Computed values

Compound	System	Functional	Cu 3d weight in the hole orbital created by vertical ionization [%]	O 2p weight in the hole orbital created by vertical ionization [%]	Cu 4s weight in the hole orbital created by vertical ionization [%]	C 2p weight in the hole orbital created by vertical ionization [%]	rms radius of the orbital vacated by ionization without geometry relaxation [Å]
gaseous Cu(acac)(OH2)	name: (acetylacetonato)(aqua)copper	ωB97M-V//ωB97X-D3(BJ)	55	31	6	5	1.6